Gd3ScO (Pm-3m), under 1.5 GPa pressure by SevenNet-0 (machine-learned potential) (remark: not the ground state; without LO-TO splitting) -> highest zone-center phonon 166 cm⁻¹
KAuF6 (R-3m) by PET-MAD-S 1.6 (machine-learned potential) -> formation energy -1.69 eV per atom
NaLi2O9 (Imm2) by rev-vdW-DF2 -> density of states within about 0.4 eV of the Fermi level 0.255 states/eV per atom
GePtO4 (I4_1md) by PBEsol (remark: doubtful) -> mean electronic relative permittivity 7.338, long-wavelength refractive index (mean over directions) 2.709
Cs2CdZrO4 (I-4) by PBEsol -> static dielectric constant 12.7
B5N4P (I-4), uniaxially strained by +0.8% along [001] by r2SCAN (remark: without LO-TO splitting) -> highest zone-center phonon 1070 cm⁻¹
YPtSn (P6_3mc) by SevenNet-l3i5 (machine-learned potential) -> elastic constant C44 36.03 GPa, Poisson's ratio (Hill average) 0.345, longitudinal speed of sound in a polycrystal 3.687 km/s, transverse speed of sound in a polycrystal 1.796 km/s, elastic Debye temperature 212.6 K
Y3Ru2Au (P4/mmm) by PBEsol -> density of states within about 0.4 eV of the Fermi level 0.505 states/eV per atom
Sr2Ir2InSi (P4mm) by HSEsol+SOC -> calculated band gap 0.00 eV
Lu3Zr (Pm-3m) by LDA -> volume 24.4 Å³ per atom
Ca5As5P3 (Cm) by optPBE-vdW (remark: doubtful) -> hole mass (harmonic mean over directions) 0.581 m_e
ZrNiAgAl (P-6m2) by HSE06 -> calculated band gap 0.00 eV
MgS2O6 (R3) by PBEsol+D3(BJ) -> electron effective mass 0.80 electron masses
V3PdCu (I4mm) by LDA -> formation energy -0.11 eV per atom
KRb3Ag4Se4 (I4mm) by optB88-vdW -> calculated smallest direct gap 0.418 eV
delta-AuSn (P63/mmc), -1% uniaxial strain along [0001] by r2SCAN (remark: without LO-TO splitting) -> highest zone-center phonon 167 cm⁻¹